HfZr2N3 [#63], ε_biax = -3% in the (001) plane, all other strains zero; PET-OMAD-S (machine-learned potential); E_strained − E_unstrained: 47.57 meV atom⁻¹; avg. in-plane stress (+ = tension): -23.42 GPa
Sr3HfTi2O9 [P4/mmm], -0.8% biaxial strain in the (110) plane; PBEsol; E_strained − E_unstrained: 2.010 meV atom⁻¹; avg. in-plane stress (+ = tension): -2.997 GPa
TaNbVN3 [#156], under uniaxial strain of -1.5% in the [0001] direction; PET-OMat-S (machine-learned potential); E_strained − E_unstrained: 5.089 meV atom⁻¹; σ (uniaxial, tension positive): -10.81 GPa
NaLaTi2O6 [P4/mmm], +2% biaxial strain in the (110) plane; PET-OMat-S+D3(BJ) (machine-learned potential); E_strained − E_unstrained: 9.709 meV atom⁻¹; avg. in-plane stress (+ = tension): 6.459 GPa
Cd2HgZnS4 [#156], under uniaxial strain of -3% in the [11-20] direction; Stillinger-Weber (force field); E_strained − E_unstrained: 6.738 meV atom⁻¹; σ (uniaxial, tension positive): -3.000 GPa
PbGeSi14 [#111], under uniaxial strain of +0.8% in the [001] direction; PBE; E_strained − E_unstrained: 0.463 meV atom⁻¹; σ (uniaxial, tension positive): 0.867 GPa
LiC [#71], +3% [001] uniaxial strain, lateral dimensions fixed; PET-MAD-S 1.6 (machine-learned potential); E_strained − E_unstrained: 2.642 meV atom⁻¹; σ (uniaxial, tension positive): 2.390 GPa
Li2GaAlO4 [#20], +2% (001) biaxial strain; SevenNet-0+D3(BJ) (machine-learned potential); E_strained − E_unstrained: 3.512 meV atom⁻¹; avg. in-plane stress (+ = tension): 2.621 GPa
Cd2SeS [#31], ε_biax = +1.5% in the (001) plane, all other strains zero; r2SCAN; E_strained − E_unstrained: 4.267 meV atom⁻¹; avg. in-plane stress (+ = tension): 1.654 GPa
HfSiC2 [R3m], +1% biaxial strain in the (0001) plane; PBEsol; E_strained − E_unstrained: 2.632 meV atom⁻¹; avg. in-plane stress (+ = tension): 3.252 GPa
rhombohedral In2O3, -0.8% (0001) biaxial strain; PET-MAD-S 1.6 (machine-learned potential); E_strained − E_unstrained: 1.710 meV atom⁻¹; avg. in-plane stress (+ = tension): -2.710 GPa
HfTi3O8 [#8], -2.25% (001) biaxial strain; GFN1-xTB (tight binding); E_strained − E_unstrained: 9.369 meV atom⁻¹; avg. in-plane stress (+ = tension): -6.052 GPa
Ba3ZrSn2O9 [P4/mmm], +0.5% uniaxial strain along [001]; PET-OMat-S+D3(BJ) (machine-learned potential); E_strained − E_unstrained: 0.262 meV atom⁻¹; σ (uniaxial, tension positive): 1.153 GPa
Ga5P2As3 [#119], under uniaxial strain of +1% in the [100] direction; PET-OMAD-S+D3(BJ) (machine-learned potential); E_strained − E_unstrained: 0.730 meV atom⁻¹; σ (uniaxial, tension positive): 1.093 GPa
CuFe2Co2Ni7 [#115], sheared by +2.25% between the [110] and [001] axes; EAM (force field); E_strained − E_unstrained: 1.995 meV atom⁻¹; shear stress: 2.546 GPa
SiGe [Pmma], +3.6% uniaxial strain along [001], other dimensions held; GFN1-xTB (tight binding); E_strained − E_unstrained: 10.20 meV atom⁻¹; σ (uniaxial, tension positive): 3.827 GPa